Simulation summary

According to r²SCAN, a (12-30)-oriented hexagonal WOs3Ir3 surface (No. 176) has a surface energy of 3.40 J/m2.